Computed values

formula & symmetry & case & theory & remark & result & experimental value \\
\hline
Ge$_2$Sc$_2$Se$_5$ & P$\bar{3}$m1, no. 164 & - & PET-OMat-S (machine-learned potential) & doubtful: it includes the strain energy of another functional's geometry & formation energy per atom -0.98 eV/atom & - \\
(001) GaNbO$_4$ surface & C2/m, no. 12 & 12.6-Å-thick slab & DFT (PBEsol) & - & ⟨d$_{NN}$⟩ 1.885 angstrom; z$_{max}$ − z$_{min}$ of the slab's atomic positions 10.98 angstrom; minimum atomic pair distance r$_{min}$ 1.791 angstrom & - \\
alpha-Ti$_3$O$_5$ & - & - & MACE-MPA-0 (machine-learned potential) & - & formation energy per atom -3.11 eV/atom & Ti3O5 (C2/m): formation enthalpy = -2450 kJ/mol (298 K) \\
(010) In$_3$PAsSb surface & Cm, no. 8 & 8.9-Å-thick slab & WC & - & electron affinity χ 3.74 eV & - \\
MoSeTe & P6$_3$mc, no. 186 & 2D sheet, 3-layer-thick film & DFT-LDA & - & energy of cleavage 0.30 J m-2 & - \\
cubic perovskite SrTiO$_3$ & - & neutral H at an interstitial site, 40-atom simulation cell & DFT (PBE) & - & total magnetic moment per cell 1 μ_B & - \\
(010) FeNiB surface & Ima2, no. 46 & 7.5-Å-thick slab & DFT (PBEsol) & - & density of electronic states g(E) within roughly 0.2 eV on either side of the Fermi level 0.800 states/eV per atom; spin polarization around the Fermi energy -48.95 %; maximum spin magnetic moment on a single atom 2.406 μ_B & - \\
ScSbSeTe$_2$ & Cm, no. 8 & Sn-for-Sc substitution (9-fold site), 1 out of 6 & DFT-LDA & doubtful & total magnetic moment per cell 0.154 μ_B; maximum spin magnetic moment on a single atom 0.022 μ_B & - \\
ZrTiS$_3$Se & P3m1, no. 156 & As-for-Se substitution, 1 out of 4 & r²SCAN+D3(BJ) & - & substitution energy E$_{sub}$ 2.17 eV & - \\
sudburyite (PdSb) & P6$_3$/mmc, no. 194 & (11$\bar{2}$0) surface, 4.1-Å-thick slab & DFT (PBEsol) & - & vacuum work function 4.28 eV & - \\
(100) Ni$_3$Sn surface & Pmmn, no. 59 & 8.4-Å-thick slab & PET-OMAD-S (machine-learned potential) & - & specific surface energy 1.56 J m-2 & - \\
Ga$_3$AlAs$_4$ & Amm2, no. 38 & neutral As on the Ga site (site 2 of 2), pure-element reservoirs, 32-atom supercell & SevenNet-0 (machine-learned potential) & - & E$_f$ 1.34 eV & - \\
In$_4$AlAs$_2$Sb$_3$ & R3m, no. 160 & - & DFT (PBE) & - & volume 32.4 A^3/atom & - \\
TaWMo2 & Cmm2 & (010) surface, 9.1 Å film & r2SCAN meta-GGA & - & specific surface energy 3.04 J m-2 & - \\
Li$_4$CaN$_2$ & I4$_1$/amd, no. 141 & - & HSEsol & - & computed minimum direct band gap 2.461 eV & - \\
LiGaTe$_2$ & - & (11$\bar{2}$0)-oriented film, thickness: approx. 11 Å, indexing: ordered cell & HSEsol & - & electron affinity χ 4.40 eV & - \\
(010) CoNiSi$_2$ surface & Pmc2$_1$, no. 26 & 17.5-Å-thick slab & DFT-LDA & doubtful: it includes the strain energy of another functional's geometry & specific surface energy 3.40 J m-2 & - \\
Pb$_2$MoWO$_8$ & I$\bar{4}$, no. 82 & - & DFT (PBEsol) & - & formation energy per atom -1.90 eV/atom & - \\
Heusler VCo$_2$Sn & - & - & DFT (PBE) & - & density of electronic states g(E) within roughly 0.2 eV on either side of the Fermi level 0.937 states/eV per atom; mean magnitude of the group velocity on the Fermi surface 1.632 10⁵ m/s; spin polarization around the Fermi energy 86.66 %; maximum spin magnetic moment on a single atom 1.050 μ_B & - \\
Sn$_2$GeSi & P3m1, no. 156 & Sb-for-Si substitution (next to 4 Sn), 1 out of 8 & DFT (PBEsol) & - & substitution energy E$_{sub}$ 0.28 eV & - \\
CuPt-ordered Ga2AsSb & R3m & (11-20) surface, 8.3 Å film & PET-OMat-S (machine-learned potential) & - & specific surface energy 0.44 J m-2 & - \\
CdZnTe2 & I-42d & (110) surface, 8.9 Å film & PBE+D2 & - & electron affinity χ 3.54 eV & - \\
Ga2AlP2As & Cm & (010) surface, 5.9 Å film & DFT (PBE) & - & valence band maximum below the vacuum level 5.37 eV & - \\
In$_3$GaP$_2$As$_2$ & Cm, no. 8 & - & DFT (PBEsol) & - & volume 25.4 A^3/atom & - \\